Computed values

According to r2SCAN+rVV10, ordered Ca₄Sb₂.₅P₀.₅ (I4̄, No. 82) has a mean net atomic charge of Ca from Bader analysis of 1.38 e, a mean net atomic charge of Sb from Bader analysis of -1.81 e and a mean net atomic charge of P from Bader analysis of -2.04 e. At the r2SCAN+rVV10 level, C12H20N2O2 (P-1) shows a mean net atomic charge of C from Bader analysis of 0.35 e, a mean net atomic charge of H from Bader analysis of 0.04 e, a mean net atomic charge of O from Bader analysis of -1.23 e and a mean net atomic charge of N from Bader analysis of -1.31 e. According to r2SCAN, La₃Mg₇In₄ (C2/m, No. 12) has a mean net atomic charge of La from Bader analysis of 1.26 e, a mean net atomic charge of Mg from Bader analysis of 1.02 e and a mean net atomic charge of In from Bader analysis of -2.73 e. At the r2SCAN+U level, monoclinic strontium cobalt tungstate shows a mean net atomic charge of Sr from Bader analysis of 1.64 e, a mean net atomic charge of Co from Bader analysis of 1.44 e, a mean net atomic charge of W from Bader analysis of 3.16 e and a mean net atomic charge of O from Bader analysis of -1.31 e. According to r2SCAN, Sb₂O₃ (antimony sesquioxide) (Pccn, No. 56) has a mean net atomic charge of Sb from Bader analysis of 1.94 e and a mean net atomic charge of O from Bader analysis of -1.30 e. According to r2SCAN, Li3GaF6 (C2/c) has a mean net atomic charge of Li from Bader analysis of 0.92 e, a mean net atomic charge of Ga from Bader analysis of 2.20 e and a mean net atomic charge of F from Bader analysis of -0.83 e. At the r2SCAN level, Mg₈Rh (I4/mmm, No. 139) shows a mean net atomic charge of Rh from Bader analysis of -5.56 e. According to r2SCAN+rVV10, ordered Rb₂Se₀.₅S₀.₅ (R3̄m, No. 166) has a mean net atomic charge of Rb from Bader analysis of 0.76 e, a mean net atomic charge of Se from Bader analysis of -1.51 e and a mean net atomic charge of S from Bader analysis of -1.54 e. At the r2SCAN+rVV10 level, C₁₅H₉Br₂NO₃ (P1̄, No. 2) shows a mean net atomic charge of C from Bader analysis of 0.08 e, a mean net atomic charge of H from Bader analysis of 0.09 e, a mean net atomic charge of O from Bader analysis of -0.71 e, a mean net atomic charge of N from Bader analysis of 0.31 e and a mean net atomic charge of Br from Bader analysis of -0.04 e. According to r2SCAN, Sr₃Ag₂Al₇ (R3̄m, No. 166) has a mean net atomic charge of Sr from Bader analysis of 1.26 e, a mean net atomic charge of Ag from Bader analysis of -1.31 e and a mean net atomic charge of Al from Bader analysis of -0.17 e. At the r2SCAN+rVV10 level, CsLiLaCl₅ (C2/c, No. 15) shows a mean net atomic charge of Cs from Bader analysis of 0.88 e, a mean net atomic charge of Li from Bader analysis of 0.91 e, a mean net atomic charge of La from Bader analysis of 2.13 e and a mean net atomic charge of Cl from Bader analysis of -0.78 e. At the r2SCAN level, YbZnIn (P63/mmc) shows a mean net atomic charge of Yb from Bader analysis of 1.31 e, a mean net atomic charge of Zn from Bader analysis of -0.55 e and a mean net atomic charge of In from Bader analysis of -0.76 e. At the r2SCAN+rVV10 level, C₈H₇NO₂S (P2₁/c, No. 14) shows a mean net atomic charge of C from Bader analysis of 0.06 e, a mean net atomic charge of H from Bader analysis of 0.07 e, a mean net atomic charge of O from Bader analysis of -1.35 e, a mean net atomic charge of N from Bader analysis of -1.19 e and a mean net atomic charge of S from Bader analysis of 2.87 e. According to r2SCAN+U+rVV10, TiBr₃ (titanium(III) bromide) (P1̄, No. 2) has a mean net atomic charge of Ti from Bader analysis of 1.80 e and a mean net atomic charge of Br from Bader analysis of -0.60 e. According to r2SCAN, SrGe2 (Pnma) has a mean net atomic charge of Sr from Bader analysis of 1.43 e and a mean net atomic charge of Ge from Bader analysis of -0.72 e. At the r2SCAN level, Y₃RuB₇ (Cmcm, No. 63) shows a mean net atomic charge of Y from Bader analysis of 1.66 e, a mean net atomic charge of Ru from Bader analysis of -0.01 e and a mean net atomic charge of B from Bader analysis of -0.71 e.